First-principles data

SmMn2Sn2 [I4/mmm] by DFT-PBEsol -> density of states within about 0.2 eV of the Fermi energy 2.718 states/eV per atom, spin polarization ratio near the Fermi energy 78.80 %, max. atomic spin moment m_s 5.678 μB
Au4Li3 [Immm] by optB88-vdW -> density of states within about 0.2 eV of the Fermi energy 0.236 states/eV per atom
Zn2Fe3Ge [R-3m] by DFT-PBEsol -> density of states within about 0.2 eV of the Fermi energy 0.813 states/eV per atom, spin polarization ratio near the Fermi energy -53.61 %, max. atomic spin moment m_s 1.948 μB, E_MAE (easy axis > 0) -0.032 meV per atom, magnetocrystalline anisotropy energy density (positive for an easy axis) -0.403 MJ/m³, orbital magnetic moment of the most magnetic element 0.055 μB
AuSi4Sb2 [C2/m], biaxially strained by +1% in the (001) plane by HISS -> density of states within about 0.2 eV of the Fermi energy 0.232 states/eV per atom, strain energy 2.289 meV per atom, mean in-plane normal stress in the tension-positive convention 1.633 GPa
VCu8 [I4/mmm] by DFT-HSE06 (remark: not the ground state) -> density of states within about 0.2 eV of the Fermi energy 0.289 states/eV per atom, spin polarization ratio near the Fermi energy -0.80 %, max. atomic spin moment m_s 2.346 μB
Ti2MoN3 [Immm], pressurized to 12 GPa by AM05 -> density of states within about 0.2 eV of the Fermi energy 0.430 states/eV per atom
Te3As4 [R-3m] by r2SCAN+D3(BJ) (remark: doubtful: the average over energy may be far from the value at the Fermi level itself, and can even change the other way) -> density of states within about 0.2 eV of the Fermi energy 0.095 states/eV per atom
Zr4C2SO [R-3m] by DFT-r2SCAN -> density of states within about 0.2 eV of the Fermi energy 0.247 states/eV per atom